DFT results

Rb4Te2S5 (space group Cm) was studied in r2SCAN+rVV10, where its energy above the hull (EAH) equals 62 meV per atom, its E_coh equals 3.03 eV per atom, its mass density equals 3.37 g cm⁻³ and its spin-orbit-corrected formation energy per atom equals -0.868 eV per atom.
PbBiCu4FeS6 (space group Pmc21) was studied in r²SCAN, where its calculated band gap equals 0.6 eV.